Computed values

Mo$_{4}$NbW (space group P$\bar{1}$) / r²SCAN / DOS within ~0.4 eV of E$_{F}$ 0.488 states/eV per atom
AgAu$_{3}$Sc$_{2}$ (space group P4mm) / HSE / DOS within ~0.4 eV of E$_{F}$ 0.279 states/eV per atom
Cu$_{3}$Ta$_{4}$ (space group P6/mmm) / HSEsol / DOS within ~0.4 eV of E$_{F}$ 0.585 states/eV per atom
C$_{6}$MoRuSi$_{4}$ (space group P3m1) / GGA-PBEsol / DOS within ~0.4 eV of E$_{F}$ 0.299 states/eV per atom / isotropic shear modulus μ (Hill approximation) 107.9 GPa / modulus of elasticity (Hill average) 278.4 GPa / single-crystal elastic constant C11 363.2 GPa / single-crystal elastic constant C12 133.2 GPa / single-crystal elastic constant C13 140.4 GPa
ZnTa3B8 (space group P6/mmm) / HSE / DOS within ~0.4 eV of E$_{F}$ 0.204 states/eV per atom
Pd4InGaAl4 (space group C2/m) / rev-vdW-DF2 / DOS within ~0.4 eV of E$_{F}$ 0.257 states/eV per atom
Ir$_{2}$O$_{8}$TaV (space group Immm), +1% biaxial strain parallel to (001) / HSE / DOS within ~0.4 eV of E$_{F}$ 0.119 states/eV per atom / largest atomic spin magnetic moment 1.114 μB / energy difference ΔE with respect to the unstrained lattice 4.796 meV atom⁻¹ / direction-averaged in-plane stress σ$_{ip}$ (positive for tension) 7.005 GPa
GaMgSiY$_{3}$ (space group I4/mmm) / r²SCAN / DOS within ~0.4 eV of E$_{F}$ 0.632 states/eV per atom / frequency of the highest optical mode at Γ in the computed cell 240.8 cm⁻¹ / MgY$_{3}$Ga$_{2}$–MgY$_{3}$Si$_{2}$ mixing energy (P4/mmm endmembers as reference) 8.840 meV atom⁻¹